DFT results

Al2GaAs3(11-20) in P3m1, 10.1 Å slab
functional: PBEsol
ionization potential (IP): 5.22 eV

alpha-GeTe in R3m, neutral Te vacancy, calculated in a cell of 32 atoms
functional: PBEsol
computed maximum bandgap in the neighbourhood of the Fermi energy: 0.238 eV
computed electronic gap between occupied and empty levels: 0.238 eV
observed: undoped GeTe (R3m): optical gap = 0.5 eV

Cu3Al in Pmmn
functional: PBE
volume per atom: 12.5 Å³ per atom

LuScSi2O7 in C2, neutral F interstitial, 33-atom cell
functional: LDA
total magnetization of the cell: 0.982 μB
largest local magnetic moment (spin contribution): 0.080 μB

GaAlAs2 in P3m1, Cd substituting for Ga (site 3 of 3), 1 in 9
functional: PBEsol
lattice parameter a: 4.012 Å
lattice parameter c: 19.95 Å
average distance from the impurity site to the 4 nearest atoms: 2.588 Å
ΔV_atom/V_atom: 0.830 %

ZrHf2TiN4 in Cm
functional: PBEsol
ΔH_f: -1.95 eV/atom

CuPt-ordered GaP0.5As0.5, neutral Ga vacancy (next to 1 As and 3 P), supercell size: 28 atoms, reference: pure elements
functional: LDA
remark: doubtful: it includes the strain energy of another functional's geometry
ΔE_f: 4.36 eV

TiTaZr2Si8 in C222
functional: RPBE
density of states N(E) averaged over approximately E_F ± 0.4 eV: 0.259 states/eV per atom

ordered In0.25Ga0.25Al0.5As0.5Sb0.5 in Fmm2
functional: HSE06
computed E_gap: 0.97 eV

SnGeSi4O12 in C2
functional: SevenNet-0 (machine-learned potential)
ΔH_f: -2.38 eV/atom

CsCl-type AlPd(110), 10.8 Å slab
functional: optB88-vdW
density of states N(E) averaged over approximately E_F ± 0.2 eV: 0.329 states/eV per atom

In3Sb in Pmm2
functional: r2SCAN
computed E_gap: 0.00 eV

In2AlGaSn8P4 in P-6m2
functional: PET-MAD-S 1.6 (machine-learned potential)
polycrystalline shear modulus in the Voigt-Reuss-Hill approximation: 13.56 GPa
Hill Young's modulus E_H: 37.27 GPa
elastic stiffness c11: 70.59 GPa
elastic stiffness c12: 41.98 GPa
elastic stiffness c13: 36.77 GPa
elastic stiffness c33: 73.74 GPa

ordered AlP0.8As0.2(11-20) in R3m, 5.8 Å slab
functional: LDA
ionization potential (IP): 5.67 eV

cuprostibite (Cu2Sb), Fe dopant on a Cu site (12-fold site), substituted fraction x = 1/16
functional: SevenNet-l3i5 (machine-learned potential)
ΔE_sub: 0.49 eV

ordered Sn0.5Ge0.5O2(100) in Cmmm, 9.8 Å slab
functional: PBE
⟨d_NN⟩: 1.929 Å
film thickness measured between the outermost atomic centers: 9.257 Å
shortest nearest-neighbor distance: 1.824 Å

ordered Hf0.25Zr0.75O2 in Pmm2
functional: HSE06@PBE
computed maximum bandgap in the neighbourhood of the Fermi energy: 6.143 eV
computed electronic gap between occupied and empty levels: 6.143 eV

SbVO4 in I-4m2, neutral O vacancy (next to 1 Sb and 2 V), calculated in a cell of 24 atoms
functional: PBEsol
density of states N(E) averaged over approximately E_F ± 0.4 eV: 0.375 states/eV per atom
spin polarisation in the vicinity of the Fermi level: -3.59 %
total magnetization of the cell: 0.593 μB
largest local magnetic moment (spin contribution): 1.304 μB

BiPb2Sb3O6S6 in P1
functional: r2SCAN
volumetric mass density: 6.047 g/cm³
⟨d_NN⟩: 2.222 Å
lattice parameter a: 5.967 Å
lattice constant b: 8.121 Å
lattice parameter c: 8.295 Å
average distance d_avg from Sb to the 3 nearest atoms: 2.034 Å

Cu2InAlO4 in C2/m
functional: PBEsol
remark: doubtful
mean clamped-ion dielectric constant: 5.493
n_∞ (orientational average): 2.344

HCdOCl(11-20) in P63mc, 9.1 Å slab
functional: r2SCAN
electron affinity (EA): 3.78 eV

RuO2 in P42/mnm, (001) surface, 6.2 Å film
functional: r²SCAN+rVV10
computed E_gap: 0.00 eV
observed: bulk RuO2 (rutile, P42/mnm): band gap = 0 eV (metallic, no gap)

Al2NP in R3m
functional: r2SCAN
computed maximum bandgap in the neighbourhood of the Fermi energy: 0.417 eV
computed electronic gap between occupied and empty levels: 0.000 eV

Ga2InScO6 in Cm
functional: r2SCAN
remark: doubtful: it includes the strain energy of another functional's geometry
ΔH_f: -2.49 eV/atom

ordered Mg0.5Zn0.5Al2S4 in I-4m2, Ni dopant on an Al site, substituted fraction x = 1/8
functional: PBEsol
lattice parameter a: 7.094 Å
lattice parameter c: 10.02 Å
average distance from the impurity site to the 6 nearest atoms: 2.338 Å
ΔV_atom/V_atom: -1.335 %

PdCoFe2(110) in P4/mmm, 3.9 Å slab
functional: SevenNet-l3i5 (machine-learned potential)
surface energy: 1.79 J m⁻²

ScInN2 in R-3m, (10-10) surface, 5.6 Å film
functional: PBEsol
surface energy: 2.60 J m⁻²

ordered HfTa0.5Nb0.5Se4, atomically thin sheet
functional: PBEsol
remark: doubtful: it includes the strain energy of another functional's geometry
enthalpy of mixing from the two-dimensional end members HfTaSe4 and HfNbSe4 of the same structure type: -1.051 meV/atom

β-BiI in C2/m, Si dopant on a Bi site (3-fold site), substituted fraction x = 1/12
functional: r²SCAN+D3(BJ)
lattice parameter a: 14.70 Å
lattice constant b: 4.348 Å
lattice parameter c: 10.70 Å
average distance from the impurity site to the 3 nearest atoms: 2.715 Å
ΔV_atom/V_atom: -1.778 %

MgGeN2(11-20) in P3m1, 9.6 Å slab
functional: PBE+D3
electron affinity (EA): 3.92 eV

Ta4ZrC5 in C2/m
functional: PBE
density of states N(E) averaged over approximately E_F ± 0.2 eV: 0.279 states/eV per atom

NiPtGeSi in P21/m
functional: r2SCAN
remark: doubtful: it includes the strain energy of another functional's geometry
ΔH_f: -0.48 eV/atom